First-principles data

Hf3SSe5 (No. 8)
functional: r2SCAN+D3(BJ)-ATM
remark: doubtful: it includes the strain energy of another functional's geometry
ΔEf: -1.60 eV atom⁻¹